Computed values

crystal  symmetry  functional  result
barium yttrium selenide (Ba2YSe3)  P-3m1  r²SCAN+rVV10  Ba-site Vzz -4.42 ×10²¹ V/m²; asymmetry parameter η of the Ba EFG tensor 0.00; magnitude of CQ(Ba) 25.2 MHz; maximum barium nuclear quadrupole resonance (NQR) frequency 12.6 MHz; Y-site Vzz 1.51 ×10²¹ V/m²; asymmetry parameter η of the Y EFG tensor 0.00
calcium gold germanide (CaAu5Ge2)  Immm  r2SCAN  Ca-site Vzz 1.55 ×10²¹ V/m²; asymmetry parameter η of the Ca EFG tensor 0.13; magnitude of CQ(Ca) 1.53 MHz; maximum calcium nuclear quadrupole resonance (NQR) frequency 0.327 MHz; Ge-site Vzz 7.87 ×10²¹ V/m²; asymmetry parameter η of the Ge EFG tensor 0.28